Simulation summary

Crystal, Symmetry, Functional, Result
ordered Ga0.75Al0.25P, I-42m, r²SCANh, "computed smallest direct band-gap energy Eg,dir 2.39 eV; density 3.69 g/cm3; E_hull (compound itself excluded from the hull) 4 meV/atom"
SrAgO2, C2/m, HSE06, "computed smallest direct band-gap energy Eg,dir 2.01 eV; computed Eg^SOC 1.90 eV; density 6.10 g/cm3; E_hull (compound itself excluded from the hull) 23 meV/atom"